cubic LaMgIr4 (space group F-43m) by r²SCAN (remark: elastically unstable) -> density 14.4 g/cm³
tetragonal Ba4SnS5 (space group I4) by r²SCAN+rVV10 -> mean Bader charge (Ba) 1.46 e, mean Bader charge (Sn) 0.97 e, mean Bader charge (S) -1.37 e
Ti4HgGaN2 (space group P-6m2) by r²SCAN -> field gradient Vzz (Ga) -15.7 ×10²¹ V/m², field gradient's asymmetry (Ga) 0.00, quadrupole coupling size (Ga) 64.8 MHz, highest NQR line (Ga) 32.4 MHz, field gradient Vzz (N) -0.05 ×10²¹ V/m², field gradient's asymmetry (N) 0.00
monoclinic CaPt2Sb2 (space group P21/m) by r²SCAN -> interband ε2 (3 eV) 9.6, interband ε2 (5 eV) 7.2
hexagonal Ba2CuAgSb2 (space group P-6m2) by r²SCAN+rVV10 -> electrons per atom (filled shells, Ba 5p) 6.0, band centre from the valence band top (filled shells, Ba 5p) -14.10 eV, electrons per atom (filled shells, Cu 3d) 9.9, band centre from the valence band top (filled shells, Cu 3d) -2.99 eV, electrons per atom (filled shells, Ag 4d) 9.9, band centre from the valence band top (filled shells, Ag 4d) -5.37 eV
rhombohedral Tl3(B12H12)Cl (space group R-3m) by r²SCAN -> electrons per atom (filled shells, Tl 6s) 2.0, band centre from the valence band top (filled shells, Tl 6s) -2.74 eV, electrons per atom (filled shells, Tl 6p) 0.4, electrons per atom (filled shells, B 2p) 2.4, electrons per atom (filled shells, H 1s) 0.9, band centre from the valence band top (filled shells, H 1s) -3.12 eV
orthorhombic La7Ir2Sn2 (space group Imm2) by r²SCAN -> states at the Fermi level per eV per atom of its element (La 5d) 1.06, states at the Fermi level per eV per atom of its element (La 4f) 0.098, states at the Fermi level per eV per atom of its element (Ir 5d) 0.26, states at the Fermi level per eV per atom of its element (Sn 5s) 0.015, states at the Fermi level per eV per atom of its element (Sn 5p) 0.24
Mg2Si5N8 (space group Cc) by r²SCAN -> distance to the next valence band 0.00 eV
orthorhombic La2HfSe5 (space group Pnma) by r²SCAN -> theoretical least direct gap with spin-orbit coupling 1.01 eV
cubic RbCoF3 (space group Pm-3m) by r²SCAN+U shifted to the HSE06 gap -> onset of direct absorption at 10 per μm 7.30 eV, direct absorption at 589 nm 0.00 per μm, efficiency of an ideal solar cell 0.5 μm thick by direct absorption 0.0 %
orthorhombic Ca2PdSi (space group Amm2) by r²SCAN -> mean Bader charge (Ca) 1.36 e, mean Bader charge (Pd) -1.68 e, mean Bader charge (Si) -1.04 e
Sr4Zn3Si (space group Pmm2) by r²SCAN -> interband ε2 (0.5 eV) 62, interband ε2 (0.75 eV) 33, interband ε2 (1 eV) 19, interband ε2 (1.25 eV) 21, interband ε2 (1.5 eV) 16, interband ε2 (2 eV) 8.2
monoclinic La3Mg7Ge4 (space group C2/m) by r²SCAN -> volume 23 Å³ per atom
Ca2MnF6 (space group P42/mnm) by r²SCAN+U -> magnetisation 0.43 T
Zr3Au4Zn2 (space group C2/m) by r²SCAN -> volume 18 Å³ per atom
C24H24O18Yb2 (space group P-1) by r²SCAN+rVV10 -> elastic constant (C44) 8.6 GPa, elastic constant (C55) 10.4 GPa, elastic constant (C66) 14.1 GPa, elastic constant (C14) -2.3 GPa, elastic constant (C15) 4.6 GPa, elastic constant (C16) -2.2 GPa
Ba5LaS6 (space group C2/m) by r²SCAN+rVV10 -> interband ε2 (0.5 eV) 1.4, interband ε2 (0.75 eV) 0.34, interband ε2 (1 eV) 0.15, interband ε2 (1.25 eV) 0.15, interband ε2 (1.5 eV) 0.41, interband ε2 (2 eV) 0.12
trigonal K2Np(PO4)2 (space group P-3) by r²SCAN -> net moment 0.0 μB per atom
V2Cr3Ge (space group P63/mmc) by r²SCAN -> plasma frequency 2.40 eV, rms Fermi velocity 2.76 ×10⁵ m/s, resistivity times mean free path 24.6 ×10⁻¹⁶ Ω m², lowest plasma frequency 2.36 eV, highest plasma frequency 2.42 eV, resistivity times mean free path along best axis 24.4 ×10⁻¹⁶ Ω m²
rhombohedral AuZn6Ga12 (space group R-3) by r²SCAN -> absorption of a small sphere in water (400 to 700 nm) 6.4 μm²/μm³, absorption of a small sphere in water (700 to 1350 nm) 1.7 μm²/μm³
rhombohedral La2Ru3Ge (space group R-3m) by r²SCAN -> states at the Fermi level per eV per atom of its element (La 5d) 0.21, states at the Fermi level per eV per atom of its element (La 4f) 0.072, states at the Fermi level per eV per atom of its element (Ru 4d) 1.23, states at the Fermi level per eV per atom of its element (Ge 4s) 0.008, states at the Fermi level per eV per atom of its element (Ge 4p) 0.23
monoclinic BaPdPtBi2 (space group P21/m) by r²SCAN+rVV10 -> states at Fermi level with spin-orbit coupling 0.52 per eV per atom
tetragonal ScMg6Ag (space group P4/mmm) by r²SCAN -> states at the Fermi level 0.41 per eV per atom
monoclinic CrSe3 (space group P21/m) by r²SCAN+rVV10 shifted to the HSE06 gap -> theoretical onset above band gap 0.80 eV, onset of direct absorption at 10 per μm 1.24 eV, direct absorption at 589 nm 17 per μm, efficiency of an ideal solar cell 0.5 μm thick by direct absorption 4.0 %